Computed values

orthorhombic La2CuSi in No. 47 was studied in r2SCAN meta-GGA, where its E_f equals -0.35 eV per atom.
Within r2SCAN meta-GGA, tetragonal Sc2Te in No. 129 (remark: doubtful: it relaxed to a cell whose proportions differ from the given one's by over 8%) is found to have an E_f of -0.85 eV per atom.
trigonal MgZn3S3Te in No. 156 was studied in PET-MAD-S 1.6 (machine-learned potential), where its E_f equals -1.02 eV per atom.
Within GGA-PBEsol, tetragonal RuIr in No. 123 is found to have an E_f of -0.03 eV per atom.
Within HSE06 hybrid DFT, Sn3Si4Ge2C3 in Cm is found to have an E_f of 0.46 eV per atom.
Within rev-vdW-DF2, monoclinic Sn2Ge2Se2STe in No. 6 is found to have an E_f of -0.33 eV per atom.
tetragonal BaTaRuAs2 in No. 119 was studied in HSE06 hybrid DFT (remark: doubtful: it includes the strain energy of another functional's geometry), where its E_f equals -0.80 eV per atom.
Within DFT-LDA, tetragonal ZrTiPd2Cu2In2 in No. 115 is found to have an E_f of -0.46 eV per atom.
Within HSE06 hybrid DFT, trigonal LaYCu2Ge2 in No. 164 is found to have an E_f of -0.79 eV per atom.
Bi4S3SeTe2 in R3m was studied in vdW-DF3-opt2 (remark: doubtful: it includes the strain energy of another functional's geometry), where its E_f equals -0.35 eV per atom.
trigonal BaCdO2 in No. 152 was studied in MACE-MPA-0 (machine-learned potential), where its E_f equals -1.89 eV per atom.
BaMg2PtSi in I4mm was studied in GGA-PBEsol, where its E_f equals -0.56 eV per atom.
RbAg3TeSe in P3m1 was studied in DFT-LDA, where its E_f equals -0.29 eV per atom.
Within GGA-PBEsol, KRbTeSe in P3m1 is found to have an E_f of -0.84 eV per atom.
RbNaIn2Si2 in P4mm was studied in GGA-PBEsol, where its E_f equals 0.04 eV per atom.
Within GGA-PBEsol, MgAs2 in I4122 is found to have an E_f of -0.30 eV per atom.